First-principles data

r2SCAN run on La on Si's site near the interface of SiO2 on the polar faces of 4H-SiC, 0.9 Å into the 4H-SiC from interface 2, the C face, (000-1), of 4H-SiC against SiO2, at a site bonded to 4 C (remark: one site in one model; one charge is only metastable; includes a wider rearrangement of the stack; not converged with the cell's size) finished: thermodynamic charge-state transition energy (-1/-2) measured from the valence band top of 4H-SiC = 2.83 eV